Simulation summary

monoclinic Pb2Rb2Te3 [C2/c, #15] / r2SCAN+rVV10 / nearest neighbours (Pb–Te): 3.05 Å / nearest neighbours (Rb–Te): 3.68 Å
monoclinic Zn2K4Cs2O5 [C2/m, #12] / DFT (r2SCAN) / nearest neighbours (Zn–O): 1.87 Å / nearest neighbours (K–O): 2.61 Å / nearest neighbours (Cs–O): 3.07 Å
NbV3Mo4 [P4/mmm] / DFT (r2SCAN) / nearest neighbours (V–Mo): 2.67 Å / nearest neighbours (Nb–Mo): 2.70 Å
rhombohedral Cr8Mn3ZnS16 [R3m, #160] / DFT (r2SCAN) / nearest neighbours (Zn–S): 2.35 Å / nearest neighbours (Mn–S): 2.37 Å / nearest neighbours (Cr–S): 2.40 Å